Calculated properties

According to scalar-relativistic MP2, an isolated pair of neutral Y and La atoms (lowest electronic state found, relative to the separate atoms) (remark: not checked against measurements) has an interaction energy (0.8 Å apart) of 628.2 eV, an interaction energy (0.9 Å apart) of 403.0 eV, an interaction energy (1 Å apart) of 269.0 eV, an interaction energy (1.1 Å apart) of 183.3 eV, an interaction energy (1.2 Å apart) of 124.0 eV and an interaction energy (1.3 Å apart) of 85.00 eV. At the r²SCAN-D4//ωB97X-D3(BJ) level, the gas-phase dissociative electron attachment e⁻ + i-C3F7 → CF3CF⁻ + CF3 (parent molecule: heptafluoroisopropyl radical) (remark: not checked against measurements) shows a thermochemical threshold energy at 0 K of 1.82 eV. At the LAK + Landauer transport level, the Al-terminated θ-CuAl2(110) / 7 atomic planes of N-terminated rock-salt TaN(111) / Al-terminated θ-CuAl2(110) junction (bottom-up layer order, 3:7:3 surface meshes in the common cell, largest strain 2.1%, in-plane misorientation of close-packed rows 17° between layers 1 and 2 and 17° between layers 2 and 3) (remark: the same calculation in r2SCAN missed its lab check on sharp joins of pure metals; an idealized interface; may not be converged) shows a specific resistance of 8.82 fΩ m², a mean electron reflection probability of 88.6 % and a Landauer conductance per area of 0.1005 ×10¹⁵ S/m². At the r²SCAN on r²SCAN+rVV10 geometries level, a C atom (bonded to H, N and C, and to Si of the surface; one of 2 alike) of intact adsorbed pyrrole on bare Si(100), with buckled dimers (p(2×2)) (coverage 0.85 per nm²) shows a Bader charge of C (ground state) of -0.23 e, a Bader charge of C (with the core hole, counting its charge) of -0.94 e and an adsorbate's gain of Bader electrons with the core hole (which overstates the charge transfer) of 0.51. At the LAK level, La5Ni6In11 (space group Cmmm, orthorhombic) (geometry optimized at the r²SCAN level, axis convention c < a < b) shows a ballistic conductance per area (across the (001) plane) of 0.243 ×10¹⁵ S/m², a ballistic conductance per area (across the (100) plane) of 0.0972 ×10¹⁵ S/m², a ballistic conductance per area (across the (010) plane) of 0.0939 ×10¹⁵ S/m², a ballistic conductance per area (across the (110) plane) of 0.0986 ×10¹⁵ S/m², a ballistic conductance per area (across the (101) plane) of 0.237 ×10¹⁵ S/m² and a ballistic conductance per area (across the (011) plane) of 0.237 ×10¹⁵ S/m². According to r²SCAN+rVV10, polar o-ZrO2 with 3.12% of the cations replaced by Mg and 1.56% of the O sites left vacant as compensation ((111) layer biaxially strained by -1%, one Zr31MgO63 quasirandom cell, no configurational averaging) has a mean Born effective charge of Mg of 2.27 e, a mean Born effective charge of Zr of 5.34 e and a mean Born effective charge of O of -2.66 e. At the DD-PBE0 level, one added water molecule (whole or as two hydroxyls) in amorphous Ga-Zn oxide (Ga:Zn = 5:1) (at a site beside a void where it rests at charge 0 as two hydroxyls, with O bonded to Ga at 1.93 Å, Ga at 2.10 Å, and O bonded to Ga at 1.90 Å, Ga at 1.97 Å, Fermi level at the conduction band minimum, against water vapour) (remark: a learned potential made the glass; not checked against measurements, and a related check on crystals missed; without dispersion; one site in one model) shows a formation energy (charge 0) of 0.15 eV. At the r2SCAN meta-GGA level, interstitial Cu in amorphous In2O3 (averaged over the lowest-energy site in each cell) (remark: not checked against measurements; a learned potential made the glass; charge or spin leaves the guest in some cells) shows a transition level above valence band (+2/+1) of 0.86 eV. At the rev-vdW-DF2 level, adsorbed Mo(CO)3 on Mo(111) shows a net Bader charge on the adsorbate of -0.69 e, a work function change on adsorption (one adsorbate per 1.2 nm²) of 0.80 eV and a highest harmonic wavenumber of the adsorbate of 1850 cm-1. According to transition-state theory with Eckart tunneling on ωB97M-V//ωB97X-D3(BJ), the gas-phase protolysis MoO2F2 + N2H4 → MoO2(NH2NH)F + HF (remark: this method missed its lab check on rates) has a log10 of the reaction probability per collision (100 °C, high-pressure limit) of -7.0, a log10 of the reaction probability per collision (200 °C, high-pressure limit) of -6.7, a log10 of the reaction probability per collision (300 °C, high-pressure limit) of -6.4 and a log10 of the reaction probability per collision (400 °C, high-pressure limit) of -6.2. According to PBE0-D3(BJ), gaseous [Zn(iBu)2]2 has a Zn-C distance (centre to ligand) of 1.946 Å, an intrinsic atomic orbital charge on the central Zn of 1.14 e, a Bader charge on the central Zn of 0.79 e and a distance between the two central atoms of 3.192 Å. According to harmonic transition-state theory on optB88-vdW//rev-vdW-DF2, AlH3(N(CH3)3)* → AlH2(N(CH3)3)* + H* on Al/Ir-terminated IrAl(110) (remark: the same calculation in rev-vdW-DF2 missed its lab check on barriers; it probably has a faster way to split) has a log10 of the forward rate constant in s⁻¹ (200 °C) of 11.7, a log10 of the forward rate constant in s⁻¹ (300 °C) of 11.9, a log10 of the forward rate constant in s⁻¹ (400 °C) of 12.1 and a log10 of the reaction probability per collision from the gas (300 °C) of 0.0.